DFT results

With HSE, we obtain for an O vacancy with added N near the interface of amorphous HfO2 on amorphous InGa3Zn2O8 (0.7 Å into the amorphous InGa3Zn2O8 from interface 1) (remark: one site in one model; shallow levels aren't counted; includes a wider rearrangement of the stack; a more oxidized form may be more stable) a stable charge with the Fermi level at the VBM of amorphous InGa3Zn2O8 of 5 e.
With HSE, we obtain for La replacing Al near the interface of an amorphous Al2O3 layer on amorphous InGa3Zn2O8 (a-InGa3Zn2O8 side, 0.4 Å from interface 1, site with 5 O nearest neighbors) (remark: one site in one model; shallow levels aren't counted; includes a wider rearrangement of the stack) a stable charge with the Fermi level at the VBM of amorphous InGa3Zn2O8 of 2 e and a stable charge with the Fermi level at the CBM of amorphous InGa3Zn2O8 of 0.00 e.